DFT results

Crystal	Case	Functional	Remark	O 1s binding energy shift in the initial-state approximation, relative to the O mean in the pristine film [eV]	Initial-state O 1s core-level shift (CLS) from the same atom's binding energy in the pristine structure [eV]
InGaZnO4 with an amorphous structure	O atom (bonded to 1 In and 2 Ga; 3.48 Å from the defect) at interstitial H (charge -1; as a hydroxyl; nearest metals Zn at 2.4 Å, Ga at 2.5 Å, Ga at 2.7 Å, Zn at 2.9 Å and Zn at 2.9 Å)	DFT (r2SCAN)	not checked against measurements; a learned potential made the glass; it may ionize in a larger cell; metals trap two of the electrons, and in HSE06 such forms are almost never as stable as charge +1; without the cell's charged background, about 0.2 eV higher per unit of positive charge; with the core hole its sign may differ	-0.10	-0.20